DFT results

When ZrWS2Te2 [P3m1] (at 4 GPa) is calculated with MS-PBEl, the DOS within ~0.2 eV of E$_{F}$ is 0.394 states/eV per atom.
We ran DFT (LDA) on orthorhombic Sr$_{2}$Ag [Pnnm] and found that its DOS within ~0.2 eV of E$_{F}$ is 0.666 states/eV per atom.
We ran DFT (PBEsol) on hexagonal ScRuP [P$\bar{6}$2m] and found that its DOS within ~0.2 eV of E$_{F}$ is 0.320 states/eV per atom.
When orthorhombic SbBPAs [Pmm2] is calculated with DFT (PBEsol), the DOS within ~0.2 eV of E$_{F}$ is 0.219 states/eV per atom, the mean Fermi velocity ⟨v$_{F}$⟩ is 7.514 10⁵ m/s, the direction-averaged ω$_{p}$ is 4.413 eV and the bulk resistivity × MFP, directional mean is 24.07 10⁻¹⁶ Ω m².
We ran DFT (PBEsol) on tetragonal Co$_{2}$RhAl [P4/mmm] and found that its DOS within ~0.2 eV of E$_{F}$ is 1.456 states/eV per atom, its mean Fermi velocity ⟨v$_{F}$⟩ is 1.942 10⁵ m/s, its spin polarization P close to the Fermi level is -63.83 % and its largest atomic spin magnetic moment is 1.627 Bohr magnetons.
We ran HSE03+SOC on tetragonal BaZnGa$_{2}$Al [I$\bar{4}$m2] and found that its DOS within ~0.2 eV of E$_{F}$ is 0.290 states/eV per atom, its polycrystalline shear modulus in the Voigt-Reuss-Hill approximation is 41.16 GPa, its E$_{Hill}$ is 97.84 GPa, its elastic stiffness coefficient c$_{11}$ is 101.9 GPa, its elastic stiffness coefficient c$_{12}$ is 19.46 GPa and its elastic stiffness coefficient c$_{13}$ is 34.94 GPa.
We ran optB86b-vdW on orthorhombic BaSrPt$_{2}$Ge$_{6}$ [Amm2] (under uniaxial strain of -1.5% in the [001] direction) and found that its DOS within ~0.2 eV of E$_{F}$ is 0.327 states/eV per atom.
We ran GAM on Ti3MgC [Pm-3m] and found that its DOS within ~0.2 eV of E$_{F}$ is 0.609 states/eV per atom, its polycrystalline shear modulus in the Voigt-Reuss-Hill approximation is 100.1 GPa, its E$_{Hill}$ is 239.4 GPa, its elastic stiffness coefficient c$_{11}$ is 276.6 GPa, its elastic stiffness coefficient c$_{12}$ is 58.05 GPa and its elastic stiffness coefficient c$_{44}$ is 94.46 GPa.
We ran AM05 on tetragonal AgCoPd$_{2}$As$_{2}$ [P$\bar{4}$m2] and found that its DOS within ~0.2 eV of E$_{F}$ is 0.654 states/eV per atom, its spin polarization P close to the Fermi level is 1.13 % and its largest atomic spin magnetic moment is 1.095 Bohr magnetons.
We ran optB88-vdW on hexagonal Al$_{2}$C [P6$_{3}$/mmc] and found that its DOS within ~0.2 eV of E$_{F}$ is 0.052 states/eV per atom.
When hexagonal Zn$_{2}$C [P6$_{3}$/mmc] (keeping the Al$_{2}$C lattice) is calculated with WC, the DOS within ~0.2 eV of E$_{F}$ is 0.449 states/eV per atom.
In the lab, MnAu2 (I4/mmm) shows an ordered moment of 3.04 μB (tetragonal, for Mn, 290 K). When tetragonal MnAu$_{2}$ [I4/mmm] is calculated with OFR2, the DOS within ~0.2 eV of E$_{F}$ is 0.298 states/eV per atom, the spin polarization P close to the Fermi level is -0.41 % and the largest atomic spin magnetic moment is 3.924 Bohr magnetons.
When monoclinic TaAu$_{5}$ [C2/m] ((001) biaxial strain, ε = +3%) is calculated with DFT (LDA), the DOS within ~0.2 eV of E$_{F}$ is 0.531 states/eV per atom, the strain energy is 22.09 meV per atom and the mean in-plane stress σ$_{∥}$ (positive = tensile) is 6.637 GPa.
When NbZn2Mg [P4/mmm] (on the lattice of NbZn2Al) is calculated with optB88-vdW, the DOS within ~0.2 eV of E$_{F}$ is 0.434 states/eV per atom and the mean Fermi velocity ⟨v$_{F}$⟩ is 4.393 10⁵ m/s.
We ran DFT (PBEsol) on tetragonal BaZn$_{2}$P$_{2}$ [I4/mmm] and found that its DOS within ~0.2 eV of E$_{F}$ is 0.051 states/eV per atom.
We ran DFT (PBEsol) on rhombohedral SrCaAuGa [R3m] (keeping the SrCaRhGa lattice) and found that its DOS within ~0.2 eV of E$_{F}$ is 0.847 states/eV per atom, its mean Fermi velocity ⟨v$_{F}$⟩ is 3.623 10⁵ m/s, its direction-averaged ω$_{p}$ is 4.069 eV, its bare in-plane plasma frequency ω$_{p}$,ab is 4.324 eV, its intraband plasma energy for polarisation parallel to the c axis is 3.504 eV and its bulk resistivity × MFP, directional mean is 15.63 10⁻¹⁶ Ω m².